| Formula | System | Method | Remark | Ground-state Bader charge of Ir [e] | q_Bader(Ir) with the core hole (hole charge included) [e] |
|---|---|---|---|---|---|
| bare Ir(111) surface | surface Ir atom (bonded to 9 Ir, and to S of the adsorbate; 0.1 Å above the adsorbate-free surface's top heavy atom) beside reacted H2S (split into S (on Ir) and 2 × H (on Ir)), areal coverage of 0.98 per square nanometer | r²SCAN on r²SCAN+rVV10 geometries | other products may be lower | 0.01 | -0.15 |